compound & symmetry & system & functional & remark & result \\
\hline
MgCdSn2O6 & Cm & -3% uniaxial strain along [100] & DFT-PBE & - & average electron effective mass 0.23 mₑ \\
Si$_{3}$As$_{4}$ & I-43d & - & DFT-PBEsol & doubtful & D(E) averaged from about 0.4 eV below to about 0.4 eV above E$_{F}$ 0.289 states/eV per atom \\
Ga$_{6}$NP$_{5}$ & C222 & +2.4% equibiaxial strain in (001) & PW91 & - & reciprocal of the direction-averaged inverse hole effective mass 0.158 mₑ \\
NiCs$_{2}$F$_{6}$ & Fm-3m & - & DFT-PBEsol & - & volume 19.2 Å³ per atom \\
NbTaO$_{5}$ & Cm & -1.5% equibiaxial strain in (001) & HSE06@PBE & - & theoretical direct gap E$_{g}$,dir 4.951 eV \\
SnSi$_{7}$C$_{8}$ & Pm & - & PET-OMAD-S+D3(BJ) (machine-learned potential) & - & Θ$_{D}$ (elastic) 927.6 K \\
SrMg2Bi2 & P-3m1 & +1.2% uniaxial strain along [11-20] & DFT-PBEsol & - & E(ε) − E(0) 0.717 meV atom⁻¹; applied uniaxial stress (σ > 0 for tension) 0.672 GPa \\
Ga$_{3}$InO$_{6}$ & Cm & +3% equibiaxial strain in (010) & GFN1-xTB (tight binding) & - & E(ε) − E(0) 14.31 meV atom⁻¹; average of the two in-plane principal stresses (tension taken as positive) 6.123 GPa \\
SbInSe$_{2}$Te & R3m & keeping the SbGaSe$_{2}$Te lattice & optB88-vdW & doubtful: the gap is so narrow that the bands may be crossed or inverted & theoretical band gap 0.13 eV \\
TiHfSrBaO$_{6}$ & Pmm2 & - & DFT-PBE & doubtful & reciprocal of the direction-averaged inverse hole effective mass 1.288 mₑ \\
NbTa$_{2}$TiC$_{4}$ & P2/m & -1.6% [010] uniaxial strain & DFT-PBE & - & volume 10.9 Å³ per atom \\
Hf$_{2}$LaRbO$_{6}$ & P4/mmm & - & MACE-MPA-0 (machine-learned potential) & - & heat of formation -3.43 eV per atom \\
MoHfC$_{2}$ & P4/mmm & keeping the TaMoC$_{2}$ lattice & DFT-PBEsol & - & lowest zone-center optical phonon frequency (negative if imaginary) 182.2 cm-1 \\
AlPd$_{5}$I$_{2}$ & - & nanosheet, uniaxial ΔL/L$_{0}$ = -0.75% along the in-plane direction orthogonal to a shortest lattice vector & DFT-PBEsol & - & E$_{vac}$ − E$_{F}$ 4.31 eV \\
Ti$_{2}$SiGe & C2/m & +2.4% equibiaxial strain in (001) & PBE+SOC & - & D(E) averaged from about 0.2 eV below to about 0.2 eV above E$_{F}$ 0.560 states/eV per atom \\
AlTiY$_{2}$O$_{6}$ & P4/mmm & - & DFT-PBEsol & - & D(E) averaged from about 0.2 eV below to about 0.2 eV above E$_{F}$ 0.376 states/eV per atom; near-E$_{F}$ spin polarization 28.88 %; largest local magnetic moment (spin contribution) 0.302 Bohr magnetons \\